Computed values

crystal; symmetry; system; method; result; experiment
monoclinic HfTiS2Se2; Pm; -; LDA; mean density of states in a window of roughly ±0.4 eV centred on E_F 0.240 states/eV per atom; -
rhombohedral Fe2Co2Al; R-3m; -; PBEsol+DMFT; "highest long-lived on-site d-electron moment in the paramagnetic (PM) phase 2.067 μB; largest instantaneous d-electron local moment 2.461 μB"; -
cubic TbB12; Fm-3m; -; r²SCAN-L; calculated band gap E_g 0.00 eV; band gap 0 eV (UB12 type, metallic, no gap)
orthorhombic VCr2AlB4; Pmmm; Va_Al[0] defect, 32 atoms per supercell; HSE06; mean density of states in a window of roughly ±0.4 eV centred on E_F 0.341 states/eV per atom; -
NbW3Mo2; Imma; (110) surface, 6.1 Å film; r2SCAN; surface energy 3.67 J/m^2; -
(101)-oriented tetragonal Rh5Pd surface; P4/mmm; 10.4 Å thick; PBEsol; surface energy 2.59 J/m^2; -
ScZr8; -; thin film exposing the (10-10) face, ~7 Å slab cut parallel to {11-20} of the hexagonal parent structure, with Hf occupying the outermost Zr sites; HSE06; electron work function 4.26 eV; -
tetragonal NbSn2; I4/mcm; -; HSE06; mean density of states in a window of roughly ±0.2 eV centred on E_F 0.473 states/eV per atom; -